Computed values

| Compound | Method | Remark | Theoretical band gap E$_{g}$ excluding band-tail states [eV] |
|---|---|---|---|
| Ge–Te–S glass (25 at.% Ge, 52.5 at.% Te and 22.5 at.% S) | HSE06 hybrid DFT | a learned potential made the glass | 1.516 |